Simulation summary

compound & space group & system & experiment & theory & remark & result \\
\hline
Sn3SiGe5C9 & P31m & Bi substituting for Sn, 1 in 6 & - & DFT-LDA & doubtful & net spin moment of the cell 0.128 μB; largest spin moment on one atom 0.053 μB \\
thenardite (Na$_2$O$_4$S) & - & (010) facet, t$_{film}$ = 12.2 Å & - & HSE03 & - & calculated band gap 5.8 eV \\
C$_2$NTa$_6$(11$\bar{2}$0) slab & P312, no. 149 & t$_{film}$ = 8.1 Å & - & PET-MAD-S 1.6 (machine-learned potential) & - & surface energy 3.7 J/m² \\
GeIn$_2$Te$_4$ & R$\bar{3}$m, no. 166 & atomically thin sheet, 2-layer slab & - & rev-vdW-DF2 & - & work function 5.3 eV \\
NbO$_6$Pb$_2$Sc & Amm2, no. 38 & neutral V$_{\mathrm{Pb}}$, vs. pure elements, 30 atoms/cell & - & SevenNet-l3i5+D3(BJ) (machine-learned potential) & - & formation energy 4.1 eV \\
BaMg$_2$P$_2$(11$\bar{2}$0) slab & P$\bar{3}$m1, no. 164 & t$_{film}$ = 6.6 Å & - & DFT (PBE) & - & electron affinity 3.0 eV \\
Al$_2$As$_5$Ga$_2$In(010) slab & Imm2, no. 44 & t$_{film}$ = 6.1 Å & - & TPSS & - & electron affinity 4.9 eV \\
TiPtSiGe & Pmc21 & - & - & DFT (PBE) & - & lowest optical phonon at the zone centre (negative if imaginary) 80.98 cm⁻¹ \\
MoS$_3$SeW & P3m1, no. 156 & neutral S$_{\mathrm{Mo}}$, vs. pure elements, 24 atoms/cell & - & DFT-LDA & doubtful: it includes the strain energy of another functional's geometry & formation energy 5.7 eV \\
GeIrPd & P4/nmm, no. 129 & neutral Ge$_{\mathrm{Pd}}$, 24-atom simulation cell & - & DFT (PBEsol) & - & density of states within about 0.4 eV of the Fermi level 0.529 states/eV per atom \\
MnBiSbTe4 & R3m & sheet, 2 layers & - & DFT-LDA & doubtful & ionization potential 4.5 eV \\
ε-FeSi & P213 & - & a = 4.489 Å (cubic), density 6.1 g/cm³ & DFT (PBEsol) & - & lattice constant a 4.423 Å; density 6.444 g/cm³; mean distance to the nearest neighbour 2.269 Å; shortest distance between two atoms 2.269 Å \\
Pb$_2$SeSnTe$_2$(10$\bar{1}$0) slab & P$\bar{3}$m1, no. 164 & t$_{film}$ = 11.5 Å & - & DFT (PBEsol) & - & surface energy 0.4 J/m² \\
AlCMoTi & P$\bar{6}$m2, no. 187 & neutral Al$_{\mathrm{Mo}}$, vs. pure elements, 32 atoms/cell & - & PET-OMat-S (machine-learned potential) & - & formation energy 1.3 eV \\
As$_4$In$_5$N(11$\bar{2}$0) slab & R3m, no. 160 & t$_{film}$ = 8.5 Å & - & DFT (PBE) & - & electron affinity 4.4 eV \\
Co$_2$Fe$_4$NiPd & Pmma, no. 51 & - & - & EAM (force field) & - & elastic Debye temperature 324.5 K \\
MnBi2Se2Te2 & R-3m & - & - & PET-OMat-S+D3(BJ) (machine-learned potential) & - & shear modulus (Hill average) 18.15 GPa; Young's modulus (Hill average) 46.57 GPa; elastic constant C11 66.38 GPa; elastic constant C12 25.95 GPa; elastic constant C13 24.75 GPa; elastic constant C33 44.71 GPa \\
Al$_2$NbRu$_4$Ti & R$\bar{3}$m, no. 166 & neutral V$_{\mathrm{Ru}}$ (next to 4 Al, 3 Nb and 1 Ti), 32-atom simulation cell & - & DFT (PBE) & doubtful: the average over energy may be far from the value at the Fermi level itself, and can even change the other way & density of states within about 0.4 eV of the Fermi level 0.518 states/eV per atom \\
WC-type NbN & P-6m2 & (11-20) surface, 8.9 Å film & - & DFT (PBE) & - & mean distance to the nearest neighbour 2.160 Å; distance between the film's outermost nuclei 7.217 Å; shortest distance between two atoms 2.059 Å \\
F$_4$MnNi & Cmmm, no. 65 & neutral V$_{\mathrm{F}}$ (next to 1 Mn and 2 Ni), 24-atom simulation cell & - & r2SCAN+rVV10 & - & net spin moment of the cell 13 μB; largest spin moment on one atom 4.145 μB \\
Cu$_2$Te$_2$Tl & I4/mmm, no. 139 & neutral Tl$_{\mathrm{Te}}$, 25-atom simulation cell & - & DFT (PBEsol) & - & density of states within about 0.4 eV of the Fermi level 0.389 states/eV per atom \\
Al$_3$Cu$_2$(001) slab & Immm, no. 71 & t$_{film}$ = 20.8 Å & - & EAM (force field) & - & surface energy 1.4 J/m² \\
diamond cubic Si(111) slab & - & hydrogen-terminated film, 9.5 Å thick & - & DFT (PBE) & - & ionization potential 4.8 eV \\
Ni$_2$Pd$_3$PtSi$_3$(010) slab & Amm2, no. 38 & t$_{film}$ = 5.3 Å & - & DFT (PBEsol) & - & work function 4.7 eV \\